| crystal | symmetry | case | method | remark | result |
|---|---|---|---|---|---|
| Pr<sub>2</sub>RuIrSi<sub>2</sub> | P-4m2 | - | DFT-r2SCAN | 4f moments left out | net magnetic moment μ 0.00 μB per atom |
| Ru2SeS3 | P21 | start: r²SCAN | G₀W₀@r²SCAN | - | smallest direct quasiparticle gap from G0W0 on top of r2SCAN 1.18 eV; difference between the direct and fundamental band gaps (G0W0 from r2SCAN) 0.30 eV |
| zinc-blende ZnS | F-43m | - | r²SCAN+U, scaled to measurement | - | E<sub>em</sub>(Mn²⁺) from r²SCAN+U 2.25 eV |
| Zr<sub>5</sub>Sn<sub>5</sub>O<sub>14</sub> | P1 | - | r²SCAN+U+rVV10 | - | net magnetic moment μ 0.00 μB per atom |
| TiTa2C3 | P-3m1 | - | DFT-r2SCAN | - | E<sub>f</sub> -0.82 eV/atom |
| Y<sub>3</sub>Mg<sub>2</sub>Pd<sub>3</sub> | P6<sub>3</sub>/mcm | - | DFT-r2SCAN | - | E<sub>f</sub> -0.73 eV/atom |
| ZrNi<sub>4</sub>In (100) surface | F-43m | no spin | DFT-PBEsol | - | electron work function 3.89 eV |
| RbGeIO6 | P312 | - | TASK | - | computed offset of the lowest direct gap above the band gap from the TASK meta-GGA 0.11 eV |
| Hf<sub>2</sub>GaSb<sub>3</sub> (111) surface | P-4m2 | - | DFT-r2SCAN | - | electron work function 4.44 eV |
| NaErTi<sub>2</sub>O<sub>6</sub> | Pmn2<sub>1</sub> | - | DFT-r2SCAN | - | atomic volume 10.8 A^3/atom |
| TiAlSi (010) surface | Cmcm | - | RPBE | - | DFT-RPBE adsorption energy E<sub>ad</sub> of molecularly adsorbed N<sub>2</sub> -0.35 eV |
| ZnTi<sub>4</sub>N<sub>3</sub> | P6<sub>3</sub>/mmc | cobalt in an interstitial position | DFT-r2SCAN | with the framework broken | interstitial cobalt binding energy 0.12 eV |